{"formula": "Cu2Th", "sg": "P6/mmm, hexagonal", "xc": "DFT-r2SCAN", "mean on site force constant (Th) [N/m]": 89, "mean on site force constant (Cu) [N/m]": 79}